With DD-PBE0 on HSE06 geometries, we obtain for the Mg–Li complex (Mg$_{\mathrm{Ga}}$–Li$_{\mathrm{Ga}}$) in wurtzite GaN (charge -1, spin 1, about Cs symmetry, nucleus: Ga with 4 N at 1.92 to 1.96 Å, 5.13 Å from the atom with the most spin) a nuclear quadrupole coupling constant (NQCC) of gallium-69 of 13.0 MHz and a N↑ − N↓ in the atom's Voronoi cell of -0.004 electrons.